| compound | space group | case | measured | theory | remark | result |
|---|---|---|---|---|---|---|
| BaSrNBr | R-3m, rhombohedral | - | - | r²SCAN+rVV10 | - | mean atomic volume 26.3 Å³/atom |
| Li2MnWO6 | R3, rhombohedral | - | - | r²SCAN+U | - | incompressibility 157 GPa |
| Hf6Zn7 | R-3m | - | - | r2SCAN | - | ΔEf -0.26 eV/atom |
| Fe13Ge2 | P-1, triclinic | (212) facet | - | r2SCAN | - | surface energy γ 2.15 J/m² |
| MgVO3 | Cmcm, orthorhombic | - | - | HSE06 | - | ΔEf -2.78 eV/atom |
| Ag2GaBSe4 | I-4, tetragonal | - | - | AFQMC on cohesion (against r²SCAN+rVV10) | - | auxiliary-field quantum Monte Carlo correction to the cohesive energy -0.14 eV/atom |
| alpha-copper metavanadate | - | - | - | r²SCAN+rVV10 | - | modulus of rigidity 52 GPa; elastic modulus 131 GPa |
| magnetoplumbite-type SrGa3Cr9O19 | - | - | - | r²SCAN+U | - | incompressibility 203 GPa |
| aphthitalite (tripotassium sodium disulfate) | - | - | density = 2703 kg/m³ (aphthitalite, X-ray) | r2SCAN | - | calculated density 2.73 g/cm³; signed distance to the hull of all other phases (positive above) -4 meV atom⁻¹; E_coh 4.34 eV/atom |
| TbAgSn | P63mc, hexagonal | - | - | r2SCAN | 4f moments left out | magnetic moment 0.00 Bohr magnetons per atom |
| AgPbF6 | P-1 | - | - | r²SCANh | - | magnetic moment 0.00 Bohr magnetons per atom |
| layered hexagonal MgMoN2 | - | (0001) facet | - | r2SCAN | may be polar | surface energy γ 3.79 J/m² |
| Mg2ZnP2 | P3m1, trigonal | - | - | AFQMC on cohesion (against r²SCAN+rVV10) | - | auxiliary-field quantum Monte Carlo correction to the cohesive energy -0.17 eV/atom |
| KV3Se3 | P21/m, monoclinic | - | - | r2SCAN | the magnetic order is undecided | largest local moment 1.69 Bohr magnetons; saturation magnetic polarisation Js 0.17 T; magnitude of the spin polarisation P at the Fermi energy 18 %; E(lowest non-FM order) − E(FM) -221 meV per magnetic atom |
| Cs2Li3GaO4 | Ibam, orthorhombic | - | - | r2SCAN | - | modulus of rigidity 28 GPa; elastic modulus 71 GPa |
| HfZrC | C2/m, monoclinic | - | - | PBEsol | - | magnetic moment 0.00 Bohr magnetons per atom |